Computed values

MgSc3O (Pm-3m), neutral Mg-on-Sc antisite, 40-atom cell | vdW-DF-cx | average DOS within approximately ±0.4 eV of the Fermi level: 0.735 states/eV per atom
Hf$_{2}$Pt$_{3}$Pd$_{3}$ (P6$_{3}$/mmc), Pt$_\text{Pd}^{0}$, 32-atom supercell, referenced to the pure elements | mBEEF (remark: doubtful: it includes the strain energy of another functional's geometry) | E$_{f}$: -0.29 eV
Ra$_{2}$AsI (R$\bar{3}$m), (11$\bar{2}$0) surface plane, 4.9 Å thin film | PBEsol | surface energy: 0.41 J/m²
K$_{8}$Na$_{4}$P$_{2}$BiSb (Imm2) | MACE-MPA-0 (machine-learned potential) | heat of formation: -0.33 eV/atom
MgRh$_{2}$In (Fm$\bar{3}$m) | PBEsol | average DOS within approximately ±0.2 eV of the Fermi level: 0.336 states/eV per atom | mean Fermi velocity ⟨v$_{F}$⟩: 6.882 10⁵ m/s
ordered Ge$_{0.75}$Si$_{0.25}$ (P2$_{1}$/m) | r2SCAN | a-axis lattice constant: 6.527 Å | b-axis length: 3.949 Å | unit-cell parameter c: 6.841 Å
LaFeSn$_{3}$ (I4mm), (100) surface plane, 4.7 Å thin film | PET-OMat-S (machine-learned potential) | surface energy: 0.71 J/m²
Ca$_{2}$Ag$_{6}$Zn (P$\bar{3}$m1), (10$\bar{1}$0) surface plane, 10.1 Å thin film | r2SCAN | surface energy: 0.83 J/m²
Y2Pt2Pd4B (I4/mmm), Ti substituting for Y, 25% Ti | r2SCAN | a-axis lattice constant: 5.860 Å | unit-cell parameter c: 8.286 Å | mean dopant–neighbour distance over the 12 closest atoms: 2.889 Å | change in average atomic volume: -2.637 %
AlGeS3 (P-31m) | PET-MAD-S 1.6+D3(BJ) (machine-learned potential) | volume: 19.9 Å3/atom
Nb$_{4}$AlB (P4/mcc), (101) surface plane, 5.8 Å thin film | HSE06 | average DOS within approximately ±0.2 eV of the Fermi level: 0.616 states/eV per atom
BaSrCa$_{2}$Zr$_{2}$Ti$_{2}$O$_{12}$ (R3m) | SevenNet-l3i5 (machine-learned potential) | volume: 13.6 Å3/atom
Mg$_{2}$SiO$_{4}$ (Fddd), (001) surface plane, 5.4 Å thin film | HSE06 | theoretical VBM–CBM gap: 4.95 eV; vs measured: bulk Mg2SiO4 (forsterite, Pnma): band gap 7.8 eV
RbNaTa$_{2}$O$_{6}$ (P4/mmm), Cs$_\text{Rb}$, 1 in every 4 substituted | LAK | theoretical largest gap near E$_{F}$: 2.823 eV | theoretical energy gap between occupied and unoccupied states: 2.823 eV
SrHfPd$_{2}$ (P4/mmm) | optB88-vdW | average DOS within approximately ±0.2 eV of the Fermi level: 0.604 states/eV per atom | mean Fermi velocity ⟨v$_{F}$⟩: 4.401 10⁵ m/s
Y4OsBr4 (C2/c), Re substituting for Os, 1 in 4 | B3LYP | max. atomic spin moment m$_{s}$: 0.074 μ_B
Fe2PtPdNi2 (P4/mmm) | PBEsol+SOC | theoretical VBM–CBM gap: 0.00 eV
MgGeN$_{2}$ (I$\bar{4}$2d) | HSE06 | volume: 11.7 Å3/atom
Zn$_{3}$Sb$_{2}$ (P$\bar{1}$), (100) surface plane, 16.9 Å thin film | WC | ionization energy: 4.34 eV
YZr2Ga (Cmcm), (010) surface, 10.3 Å film | HSE06 | theoretical VBM–CBM gap: 0.00 eV
TiNb$_{2}$WAl$_{12}$ (Cmm2), Ti$_\text{Al}^{0}$ (next to 8 Al, 2 Ti and 2 W), 48-atom supercell | optB88-vdW | average DOS within approximately ±0.4 eV of the Fermi level: 0.273 states/eV per atom
Sc$_{4}$GaAlN$_{2}$ (P$\bar{6}$m2) | PBEsol (remark: without LO-TO splitting) | maximum zone-center phonon frequency (no LO-TO splitting): 474 1/cm
L12 Pt$_{3}$Ag (Pm$\bar{3}$m), Al$_\text{Pt}$, 1 in every 24 substituted | r2SCAN | substitutional energy: -2.04 eV
Al$_{6}$As$_{5}$Sb (P$\bar{4}$m2), Ge$_\text{As}$ (site 3 of 3), 1 in every 20 substituted | LDA (remark: doubtful: it includes the strain energy of another functional's geometry) | substitutional energy: 1.83 eV
Ir$_{3}$RhCo$_{4}$ (R3m), (11$\bar{2}$0) surface plane, 6.6 Å thin film | PET-OMat-S (machine-learned potential) | surface energy: 2.40 J/m²
Zr$_{2}$Pd$_{2}$AlSb (I$\bar{4}$2d), (110) surface plane, 6.6 Å thin film | HISS+SOC (remark: doubtful) | workfunction: 3.83 eV
TiPtS$_{4}$ (P$\bar{3}$m1), N$_\text{S}$ (next to 3 Ti), 1 in every 16 substituted | PET-OMat-S (machine-learned potential) (remark: doubtful: it includes the strain energy of another functional's geometry) | substitutional energy: 1.17 eV
rhombohedral LaAlO3 (R-3c), Nb substituting for La, 1 in 8 | PBEsol | total magnetic moment per cell: 2 μ_B | max. atomic spin moment m$_{s}$: 1.156 μ_B
AgInSn (R3m), (11$\bar{2}$0) surface plane, 5.0 Å thin film | r²SCAN+SOC | workfunction: 4.08 eV
WGaSe$_{4}$ (C2/m) | revTPSS | volume: 21.4 Å3/atom
Hf$_{2}$TiS$_{6}$, sheet | PBEsol | theoretical largest gap near E$_{F}$: 0.593 eV | theoretical energy gap between occupied and unoccupied states: 0.593 eV
In15PbO24 (R-3) | vdW-DF2 | theoretical energy gap between occupied and unoccupied states: 0.000 eV